{"compound": "platinum arsenide PtAs", "space_group": "P3̄m1, no. 164", "system": "Cu substituting for Pt, 1/18 substitution", "method": "DFT (LDA)", "remark": "doubtful: it includes the strain energy of another functional's geometry", "substitutional energy [eV]": 1.1}
{"compound": "intermetallic CoPtNi₃Al₃", "space_group": "P4mm, no. 99", "system": "(110) surface, 6.0 Å thick film", "method": "DFT-HSE06", "density of states within about 0.2 eV of the Fermi energy [states/eV per atom]": 0.350}